Simulation summary

At the r2SCAN+rVV10 level, monoclinic Li3ScI6 (C2) shows an electrons per atom (filled shells, Sc 3d) of 1.6, an electrons per atom (filled shells, I 5p) of 5.5 and a band centre from the valence band top (filled shells, I 5p) of -1.51 eV. According to DFT-r2SCAN, tetragonal Y2Pt3AuGe4 (P-4m2) has a wavelength (dip in reflectance) of 520 nm and a reflectance (dip in reflectance) of 40 %.